reaction Si2H6* → SiH3SiH2* + H* on Si-terminated CoSi2(111) precovered with 6.3 CH2CHCH2 per nm², 1.12 nm² cell
functional: r2SCAN+rVV10//rev-vdW-DF2
remark: the same calculation in rev-vdW-DF2 missed its lab check on clean surfaces' barriers; the surface itself rearranges; the search may have missed a lower arrangement of the layer; the barrier may be too low, as DFT didn't follow the whole path; a lower path may have been missed
energy barrier for the surface reaction from the adsorbed initial state: 2.28 eV
E_TS relative to the gas-phase reactant: 1.92 eV

dissociation of adsorbed Ti(NH3)Cl2 into adsorbed Ti(NH3)Cl and Cl on the N/Ti-terminated TiN(100) surface
functional: r2SCAN+rVV10//rev-vdW-DF2
remark: the same calculation in rev-vdW-DF2 missed its lab check; the top lies below the separated reactants or products
energy barrier for the surface reaction from the adsorbed initial state: 1.07 eV

scission of surface-bound CFC(O)CCO into surface-bound CFCO and CCO on Cu(111)
functional: rev-vdW-DF2
remark: this method missed its lab check
energy barrier for the surface reaction from the adsorbed initial state: 0.59 eV

reaction Ta(Cp)* → Ta(cyclo[CCHCHCHCH])* + H* on Si-terminated TaSi2(10-12)
functional: r2SCAN+rVV10//rev-vdW-DF2
remark: the same calculation in rev-vdW-DF2 missed its lab check
energy barrier for the surface reaction from the adsorbed initial state: 1.84 eV

O–P bond scission of PO* to O* + P* over the Si termination of NbSi2(10-12)
functional: optB88-vdW//rev-vdW-DF2
remark: the same calculation in rev-vdW-DF2 missed its lab check
energy barrier for the surface reaction from the adsorbed initial state: 0.12 eV

the reaction PH2* → PH* + H* on Ru(0001)
functional: optB88-vdW//rev-vdW-DF2
remark: the same calculation in rev-vdW-DF2 missed its lab check; the saddle is mainly another motion than the bond's breaking
energy barrier for the surface reaction from the adsorbed initial state: 0.15 eV

reaction (Cp)* → CHCHCHCHCH* on Si-terminated NiSi2(111)
functional: r2SCAN+rVV10//rev-vdW-DF2
remark: the same calculation in rev-vdW-DF2 missed its lab check
energy barrier for the surface reaction from the adsorbed initial state: 1.63 eV

SiH* dissociation to H* and Si* on NiSi(111) with mixed Ni/Si termination
functional: r2SCAN+rVV10//rev-vdW-DF2
remark: the same calculation in rev-vdW-DF2 missed its lab check
energy barrier for the surface reaction from the adsorbed initial state: 0.56 eV

dissociation of adsorbed H2 into 2 adsorbed H atoms on Rh(111) at an O precoverage of 7.9 nm⁻², 1.01 nm² cell
functional: RPBE//rev-vdW-DF2
remark: the layer rearranges into a higher form than its reference, and a lower one may exist; the search may have missed a lower arrangement of the layer; getting through the layer probably has a higher barrier
energy barrier for the surface reaction from the adsorbed initial state: 0.45 eV
transition-state energy relative to the separately adsorbed products: 0.53 eV
E_TS relative to the gas-phase reactant: 0.47 eV

dissociation of adsorbed AlH(CH3)Cl into AlH(CH3)* and Cl* on Al-terminated Al3Ta(110)
functional: r2SCAN+rVV10//rev-vdW-DF2
remark: the same calculation in rev-vdW-DF2 missed its lab check; the top lies below the separated reactants or products
energy barrier for the surface reaction from the adsorbed initial state: 0.44 eV
E_TS relative to the gas-phase reactant: -1.77 eV

surface reaction cyclo[CH2CHCHCHCHCH](ads) → C6H6(ads) + H(ads) on Ir(111)
functional: rev-vdW-DF2
remark: this method missed its lab check
energy barrier for the surface reaction from the adsorbed initial state: 0.44 eV

CH3CH2C(ads) → CH3CHC(ads) + H(ads) on Ni-terminated δ-Ni2Si(100) (axes b < a < c)
functional: r2SCAN+rVV10//rev-vdW-DF2
remark: the same calculation in rev-vdW-DF2 missed its lab check
energy barrier for the surface reaction from the adsorbed initial state: 0.40 eV

reaction Al(N(CH3)2)3* → Al(N(CH3)2)2* + N(CH3)2* on Al-terminated Al3Ti(110)
functional: r2SCAN+rVV10//rev-vdW-DF2
remark: the same calculation in rev-vdW-DF2 missed its lab check; the saddle has no imaginary mode on a rigid slab; the barrier may be too low, as DFT didn't follow the whole path
energy barrier for the surface reaction from the adsorbed initial state: 0.78 eV
E_TS relative to the gas-phase reactant: -2.07 eV

dissociation of adsorbed CH3C(CH)CH2 into adsorbed CH3C(CH)CH and H on the Al/Ir-terminated IrAl(110) surface
functional: optB88-vdW//rev-vdW-DF2
remark: the same calculation in rev-vdW-DF2 missed its lab check
energy barrier for the surface reaction from the adsorbed initial state: 0.52 eV

the reaction (CH3)3CN* → CH3C(CH2)(CH3)N* + H* on Mo/N-terminated β-Mo2N(001)
functional: optB88-vdW//rev-vdW-DF2
remark: the same calculation in rev-vdW-DF2 missed its lab check
energy barrier for the surface reaction from the adsorbed initial state: 0.88 eV

HN(CH3)2* dissociation to CH3NHCH2* + H* at the (111) surface of nickel
functional: optB88-vdW//rev-vdW-DF2
remark: the same calculation in rev-vdW-DF2 missed its lab check
energy barrier for the surface reaction from the adsorbed initial state: 0.94 eV
E_TS relative to the gas-phase reactant: -0.31 eV

AlHCl* dissociation to AlH* + Cl* at the (0001) surface of cobalt
functional: optB88-vdW//rev-vdW-DF2
remark: the same calculation in rev-vdW-DF2 missed its lab check; the saddle is mainly another motion than the bond's breaking
energy barrier for the surface reaction from the adsorbed initial state: 0.01 eV

AlHCl* dissociation to AlH* + Cl* at the (110) surface of molybdenum
functional: r2SCAN+rVV10//rev-vdW-DF2
remark: the same calculation in rev-vdW-DF2 missed its lab check; further bonds break past the saddle
energy barrier for the surface reaction from the adsorbed initial state: 0.42 eV

reaction Ti(CH3)2Cp2* → Ti(CH3)Cp2* + CH3* on Si-terminated C54-TiSi2(111) precovered with 8.8 Si per nm², 1.82 nm² cell
functional: rev-vdW-DF2
remark: this method missed its lab check on clean surfaces' barriers; a pose with a barely broken bond is lower; an adsorbed state may be short-lived; the search may have missed a lower arrangement of the layer
energy barrier for the surface reaction from the adsorbed initial state: 0.01 eV

surface dissociation of adsorbed H2 to 2 adsorbed H atoms on the silicon-terminated (110) facet of Mo3Si
functional: optB88-vdW//rev-vdW-DF2
remark: the same calculation in rev-vdW-DF2 missed its lab check; the top lies below the separated reactants or products
energy barrier for the surface reaction from the adsorbed initial state: 0.25 eV
E_TS relative to the gas-phase reactant: -0.07 eV

dissociation of adsorbed CH3Cl into adsorbed CH3 and an adsorbed Cl atom on Si-terminated PtSi(011) (axes b < a < c)
functional: rev-vdW-DF2
remark: this method missed its lab check
energy barrier for the surface reaction from the adsorbed initial state: 0.51 eV
E_TS relative to the gas-phase reactant: 0.18 eV

dissociation of SiH2Cl* into SiH2* and Cl* on Si-terminated hexagonal MoSi2(10-11)
functional: optB88-vdW//rev-vdW-DF2
remark: the same calculation in rev-vdW-DF2 missed its lab check; a pose with a barely broken bond is lower; the path may rise further; only an estimate, as no saddle converged
energy barrier for the surface reaction from the adsorbed initial state: 0.02 eV

the reaction CHCH(O)CHCHC* → CCHCHCHO* + CH* on W(110)
functional: RPBE//rev-vdW-DF2
energy barrier for the surface reaction from the adsorbed initial state: 0.34 eV

SiBrCH3(a) → CH3(a) + SiBr(a) at the Si-terminated WSi2(112) surface, tetragonal polymorph
functional: optB88-vdW//rev-vdW-DF2
remark: the same calculation in rev-vdW-DF2 missed its lab check; a much lower path may exist
energy barrier for the surface reaction from the adsorbed initial state: 1.44 eV

conversion of adsorbed Hf(NH3)Cl4 to adsorbed Hf(HCl)(NH2)Cl3 on the Hf/N-terminated HfN(100) surface
functional: RPBE//rev-vdW-DF2
remark: the program warned about an electronic state
energy barrier for the surface reaction from the adsorbed initial state: 1.64 eV

the reaction Ti(CH3)Cl3* → Ti(CH3)Cl2* + Cl* on Al-terminated γ-TiAl(110)
functional: optB88-vdW//rev-vdW-DF2
remark: the same calculation in rev-vdW-DF2 missed its lab check
energy barrier for the surface reaction from the adsorbed initial state: 0.54 eV
E_TS relative to the gas-phase reactant: -1.84 eV

H loss from adsorbed C2H5 to give C2H4* and H* on the Co/Si termination of CoSi(100) in the presence of preadsorbed Si (15.4 atoms nm⁻²), 1.17 nm² cell
functional: RPBE//rev-vdW-DF2
remark: the surface itself rearranges; the layer rearranges into a higher form than its reference, and a lower one may exist
energy barrier for the surface reaction from the adsorbed initial state: 1.74 eV
transition-state energy relative to the separately adsorbed products: 1.73 eV
transition-state destabilization relative to the clean surface, both energies referenced to the gas (positive = less stable): 0.36 eV

surface reaction SiH3N(CH3)2(a) → SiH2N(CH3)2(a) + H(a) on the Si termination of HfSi(210) (unit cell axes b < c < a)
functional: r2SCAN+rVV10//rev-vdW-DF2
remark: the same calculation in rev-vdW-DF2 missed its lab check
energy barrier for the surface reaction from the adsorbed initial state: 0.13 eV
E_TS relative to the gas-phase reactant: -1.77 eV

dissociation of adsorbed AlH2F into adsorbed AlH2 and F on the Al/Ni-terminated NiAl(110) surface
functional: RPBE//rev-vdW-DF2
energy barrier for the surface reaction from the adsorbed initial state: 0.73 eV
E_TS relative to the gas-phase reactant: -0.68 eV

Rh(C2H5)F2(a) → RhF2(a) + C2H5(a), RhAl(110), Al/Rh termination
functional: r2SCAN+rVV10//rev-vdW-DF2
remark: the same calculation in rev-vdW-DF2 missed its lab check
energy barrier for the surface reaction from the adsorbed initial state: 1.11 eV

reaction Al(CH3)2(Cp)* → Al(CH3)(Cp)* + CH3* on Al-terminated θ-CuAl2(001)
functional: optB88-vdW//rev-vdW-DF2
remark: the same calculation in rev-vdW-DF2 missed its lab check
energy barrier for the surface reaction from the adsorbed initial state: 0.07 eV
E_TS relative to the gas-phase reactant: -0.94 eV

surface reaction N(CH3)2(a) → CH3NCH2(a) + H(a) on the Si termination of TiSi(210) (unit cell axes b < c < a)
functional: rev-vdW-DF2
remark: this method missed its lab check
energy barrier for the surface reaction from the adsorbed initial state: 0.96 eV